DFT results

a-InGaZnO₄ obtained at a quenching rate of 270 K ps⁻¹, O atom (bonded to 3 Ga; 3.93 Å from the defect) at interstitial H (charge +1; as a hydroxyl; nearest metals Ga at 2.3 Å, Ga at 2.5 Å, In at 3.2 Å, Ga at 3.4 Å and In at 3.5 Å)
functional: DFT (r2SCAN)
remark: not checked against measurements; a learned potential made the glass; includes a lasting rearrangement of the glass; without the cell's charged background, about 0.2 eV higher per unit of positive charge; with the core hole its sign may differ
initial-state ΔBE(O 1s) vs. the O mean in the defect-free film: 0.25 eV
change in the atom's initial-state O 1s binding energy on introducing the defect: -0.09 eV